DFT results

| compound | case | theory | remark | activation barrier from the separately adsorbed reactants [eV] |
|---|---|---|---|---|
| reaction Rh(C2H4)2(Cp)* + H* → Rh(C2H4)2* + CpH* on Rh(211) precovered with 11.2 H per nm² | supercell area of 1.78 nm² | r²SCAN+rVV10//rev-vdW-DF2 | the same calculation in rev-vdW-DF2 missed its lab check on clean surfaces' barriers; an adsorbate's ring lies on the surface, and has nearly left its metal; an adsorbed state may be short-lived; only an estimate, as no saddle converged; the slab's lower magnetic state isn't used | 0.71 |